DFT results

Formula, Space group, System, Method, Result
Cd3Be3S2Se4, "P3m1, no. 156", -, GGA-PBEsol, lowest optical phonon frequency at Γ (imaginary shown as negative) 26.60 cm-1
BeCd3Te3Se, "R3m, no. 160", -, r²SCAN, lowest optical phonon frequency at Γ (imaginary shown as negative) 38.61 cm-1; mean electronic dielectric constant ε∞ 7.225; directionally averaged long-wavelength refractive index 2.688
PdAg2Sn4, "R-3m, no. 166", -, GGA-PBEsol, lowest optical phonon frequency at Γ (imaginary shown as negative) 40.91 cm-1
NbW3Al4, "Pm, no. 6", -, GGA-PBEsol, lowest optical phonon frequency at Γ (imaginary shown as negative) 75.87 cm-1
Ge4S7O, "P1, no. 1", -, MACE-MPA-0 (machine-learned potential), lowest optical phonon frequency at Γ (imaginary shown as negative) 42.62 cm-1
Ga4NAs3, "Amm2, no. 38", -, r²SCAN, lowest optical phonon frequency at Γ (imaginary shown as negative) 59.75 cm-1
zinc-blende MgSe, F-43m, +2.25% biaxial strain in the (111) plane, HSE, lowest optical phonon frequency at Γ (imaginary shown as negative) 258.5 cm-1
CaAgBi, P63mc, -, r²SCAN, lowest optical phonon frequency at Γ (imaginary shown as negative) 56.27 cm-1
CdSnSTe, "Pmm2, no. 25", -, GGA-PBEsol, lowest optical phonon frequency at Γ (imaginary shown as negative) 50.09 cm-1
RbVBr6, C2/m, on the lattice of RbVCl6, r²SCAN, lowest optical phonon frequency at Γ (imaginary shown as negative) 40.56 cm-1
Li2SnF6, "P-31m, no. 162", at the lattice parameters of Li2PbF6, r²SCAN, lowest optical phonon frequency at Γ (imaginary shown as negative) 164.1 cm-1; mean electronic dielectric constant ε∞ 2.136; directionally averaged long-wavelength refractive index 1.461; ne − no 0.007
chalcopyrite MgSiAs2, -, +3% biaxial (001) strain at constant perpendicular cell length, GGA-PBEsol, lowest optical phonon frequency at Γ (imaginary shown as negative) 80.01 cm-1